Simulation summary

RPBE//rev-vdW-DF2 gives NO* dissociation to N* and O* on the Ru(101̄5) surface (remark: not checked against measurements) a reaction energy with each species adsorbed separately of -2.22 eV.
r²SCAN+rVV10//rev-vdW-DF2 gives CH₃NH(ads) → CH₃N(ads) + H(ads) on the Cu(111) surface (remark: not checked against measurements) a reaction energy with each species adsorbed separately of 0.22 eV.